compound & system & method & remark & result \\
\hline
hydroxylated monoclinic ZrO2(-111), with 4.5 bridging OH per nm² & reaction O-H* + ZnEt2 → O-ZnEt* + C2H6 (first ligand exchange), 1.33 nm² cell & r2SCAN+rVV10 & not checked against measurements & reaction energy (from the separated reactants to the separated products) -1.32 eV; reaction energy (from the separated reactants to the separated products, at the best site found) -1.81 eV; reaction energy (from the separated reactants to the adsorbed products, before desorption) -1.60 eV; desorption energy of the gaseous product 0.28 eV \\
reaction Rh(hfac)(CO)2* + H* → Rh(CO)2* + Hhfac* on Rh(111) & Hhfac: hexafluoroacetylacetone (enol), hfac: hexafluoroacetylacetonate & harmonic transition-state theory on r2SCAN+rVV10//rev-vdW-DF2 & the same calculation in rev-vdW-DF2 missed its lab check on barriers; a ligand is bound by another atom than usual; the saddle is only one stage's, and another may be higher; DFT didn't follow the whole path; the slab's lower magnetic state isn't used & log10 of the backward rate constant in s⁻¹ (300 °C, per site at unit coverages) 3.6 \\
amorphous 1:1:4 indium-gallium-zinc oxide & Zn atom (bonded to 4 O at 1.93 to 2.09 Å) (the lower in coupling of 2 such), pristine structure from quench run 6 & r2SCAN & such values missed their lab check; a learned potential made the glass & quadrupole coupling C_Q of ⁶⁷Zn -19.6 MHz; field-gradient asymmetry η 0.83 \\
clean (111) surface of platinum & Si atom (in Cl2Si; bonded to 2 Cl, and to 3 Pt of the surface) of reacted Si2Cl6 (split into Cl3Si (on Pt), Cl2Si (on Pt) and Cl (on Pt)), adsorbate coverage of 0.94 per nm² & RPBE ΔSCF on r2SCAN+rVV10 geometries & not checked against measurements; other products may be lower & core-level Si 2p3/2 binding-energy shift (relative to Si bonded to 3 Cl and Si in gaseous Si2Cl6, after adding the adsorbate-free surface's work function) -2.73 eV \\